Cd2PI (R3m), (11-20) surface, 8.7 Å film
functional: PBE+D3
surface formation energy: 0.4 J/m2

ordered Cd0.5Zn0.5O(11-20) (R3m), 8.4 Å thick layer
functional: PET-OMat-S (machine-learned potential)
surface formation energy: 0.6 J/m2

Sr2ScVO6(100) (I4/m), 5.5 Å thick layer
functional: PBEsol
surface formation energy: 0.9 J/m2

AuAg(11-20) (P-6m2), 5.7 Å thick layer
functional: PBE
remark: doubtful: it includes the strain energy of another functional's geometry
surface formation energy: 1.0 J/m2